Simulation summary

formula, system, theory, ZPE correction to the activation energy from the adsorbed state [eV], zero-point vibrational energy (ZPVE) contribution to the transition state energy relative to isolated reactants [eV], ΔE_ZPE of adsorption into the pre-reaction state [eV], "ΔZPE of reaction, from isolated reactants to product [eV]"
"Si(100)-(2×1), with one F on each dimer atom", "etch step (*Si)2(*SiF)SiF + CF2(g) → (*Si)2SiF-CF2-*SiF (CF2 inserting into the Si-Si dimer bond), 1.18 nm² cell", r2SCAN+rVV10, 0.00, 0.05, 0.05, 0.10